Simulation summary

Within transition-state theory on rev-vdW-DF2//r2SCAN+rVV10 (no better than guessing on published processes), the initial uptake of tricarbonyl(trimethylenemethane)ruthenium after the inhibitor butanal (100 Pa; a layer with a one-molecule gap in each cell wherever it stays) on bare TiN(100) versus amorphous SiO2 with 4.1 OH per nm² (precursor at 10 Pa) (remark: this method missed its lab check on sticking probabilities; first steps on ideal surfaces, not a film's selectivity; one patch of a glass that a learned potential made; the reference surface relaxed to a lower form; the slab has a lower form; this approach missed its lab check on selectivity; uptake on TiN(100) is rough) is found to have a log₁₀ of the uptake-rate ratio of TiN(100) to SiO2 at 150 °C of -23.1.